DFT results

Calculations on Ta$_{2}$CrIr (P4/mmm) (pressure: 16 GPa) with PBEsol yield a volume of 14.3 Å³ per atom.
With PET-OMAD-S (machine-learned potential), we obtain for AgGaCl$_{3}$Br (P1) (+1% uniaxial deformation along [100]) a volume of 29.8 Å³ per atom.